Computed values

crystal	symmetry	theory	result	measured
Na3Sr2NbSe6	C2/m	r2SCAN+rVV10 shifted to the HSE06 gap	refractive index in the long-wavelength limit 2.74; high-frequency relative permittivity 7.51; n(589 nm) 3.21; long-wavelength refractive-index anisotropy 0.103; birefringence at 589 nm 0.489; photon energy at which the direct absorption coefficient reaches 1 μm⁻¹ 1.60 eV	-
Ca2YAgSe4	P2/m	r2SCAN+rVV10 shifted to the HSE06 gap	refractive index in the long-wavelength limit 2.48; high-frequency relative permittivity 6.13; n(589 nm) 2.65; long-wavelength refractive-index anisotropy 0.045; birefringence at 589 nm 0.060; photon energy at which the direct absorption coefficient reaches 1 μm⁻¹ 2.85 eV	-
Rb2Na2CeO4	C2/m	r2SCAN shifted to the HSE06 gap	refractive index in the long-wavelength limit 1.79; high-frequency relative permittivity 3.21; n(589 nm) 1.85; long-wavelength refractive-index anisotropy 0.125; birefringence at 589 nm 0.146; V_d 19	-
Li2Cu5Si4O14	P-1	r2SCAN shifted to the HSE06 gap	refractive index in the long-wavelength limit 1.77; high-frequency relative permittivity 3.14; n(589 nm) 1.81; long-wavelength refractive-index anisotropy 0.142; birefringence at 589 nm 0.166; V_d 30	-
BaAg2CrS4	I-42m	r2SCAN shifted to the HSE06 gap	refractive index in the long-wavelength limit 2.86; high-frequency relative permittivity 8.16; n(589 nm) 2.87; long-wavelength refractive-index anisotropy 0.213; birefringence at 589 nm 0.310; photon energy at which the direct absorption coefficient reaches 1 μm⁻¹ 1.26 eV	-
Cs2RbPaS4	P2/m	r2SCAN+rVV10 shifted to the HSE06 gap	refractive index in the long-wavelength limit 2.08; high-frequency relative permittivity 4.33; n(589 nm) 2.19; long-wavelength refractive-index anisotropy 0.176; birefringence at 589 nm 0.219; V_d 11	-
RbKAuP	P21/m	r2SCAN+rVV10 shifted to the HSE06 gap	refractive index in the long-wavelength limit 2.57; high-frequency relative permittivity 6.61; n(589 nm) 3.12; long-wavelength refractive-index anisotropy 0.577; birefringence at 589 nm 1.027; photon energy at which the direct absorption coefficient reaches 1 μm⁻¹ 1.94 eV	-
Se	C2221	r2SCAN+rVV10 shifted to the HSE06 gap	refractive index in the long-wavelength limit 2.84; high-frequency relative permittivity 8.08; n(589 nm) 3.45; long-wavelength refractive-index anisotropy 0.381; birefringence at 589 nm 0.698; photon energy at which the direct absorption coefficient reaches 1 μm⁻¹ 2.27 eV	Se (amorphous): refractive index 2.4 (constant over 2-10 um wavelength), electronic permittivity 6.6 (298 K); Se (trigonal, P3121): size of the birefringence 1.04